Calculated properties

Q: What does r2SCAN+rVV10 give for rhombohedral Ba₄N₂IBr [R3̄m, No. 166]?
A: The electron effective mass for density of states calculations is 1.4 m0, the 300 K effective density of conduction-band states NC is 4e+19 per cm³, the splitting between the lowest and second-lowest conduction bands is 0.22 eV, the effective mass of holes is 2.0 m0, the density-of-states mass md* for holes is 4.8 m0 and the effective density of states for holes at room temperature is 2.6e+20 per cm³.

Task: estimate the r2SCAN+rVV10 result for triclinic C₄H₉NOS₂ [P1̄, No. 2].
Answer: electron effective mass for density of states calculations 6.1 m0, 300 K effective density of conduction-band states NC 3.8e+20 per cm³, splitting between the lowest and second-lowest conduction bands 0.06 eV, effective mass of holes 4.3 m0, density-of-states mass md* for holes 6.4 m0 and effective density of states for holes at room temperature 4.1e+20 per cm³

Q: What does r2SCAN+rVV10 give for Al(SO4)(OH)·3H2O [P-1]?
A: The electron effective mass for density of states calculations is 0.52 m0, the 300 K effective density of conduction-band states NC is 9.4e+18 per cm³, the splitting between the lowest and second-lowest conduction bands is 2.41 eV, the effective mass of holes is 21 m0, the density-of-states mass md* for holes is 22 m0 and the effective density of states for holes at room temperature is 2.5e+21 per cm³.

Q: What does r2SCAN+rVV10 give for rhombohedral Ba₆As₃N [R3̄, No. 148]?
A: The electron effective mass for density of states calculations is 0.30 m0, the 300 K effective density of conduction-band states NC is 4.2e+18 per cm³, the splitting between the lowest and second-lowest conduction bands is 0.46 eV, the effective mass of holes is 12 m0, the density-of-states mass md* for holes is 11 m0 and the effective density of states for holes at room temperature is 8.8e+20 per cm³.